rev-vdW-DF2 gives Zn3GeO4 (No. 160) (remark: doubtful: the gap is so narrow that the bands may be inverted) a harmonic mean of the directional hole effective masses of 3.362 m_e.
mBJ predicts that ScInO3 (R3c) (remark: doubtful) has a harmonic mean of the directional hole effective masses of 2.708 m_e.
rev-vdW-DF2 predicts that Zn2Cd2SeTe3 (R3m) has a harmonic mean of the directional hole effective masses of 0.139 m_e.
RPBE gives Ba2ZrSnO6 (Fm-3m) (+1.5% uniaxial strain along [111], other dimensions held) (remark: doubtful) a harmonic mean of the directional hole effective masses of 1.214 m_e.